First-principles data

At the TM level, MnIrBi3 (space group Cmmm) shows a net magnetization of 0.8 μB per atom.

According to LDA, Cr2NiCu (space group P4/mmm) has a net magnetization of 0.0 μB per atom.